r2SCAN+U predicts that TlNp6O18 (P1) has a spin splitting between the valence band edges of 0.63 eV and an opposite-spin conduction band edge above the CBM of 0.11 eV.

r2SCAN+rVV10 predicts that C6H5Br3Se (C2/c) has an E_f of -0.01 eV atom⁻¹.